Task: estimate the GGA-PBE result for monoclinic Nb4C3N2 (C2/m, monoclinic).
Answer: electronic DOS in a window of about ±0.4 eV centered on the Fermi energy 0.229 states/eV per atom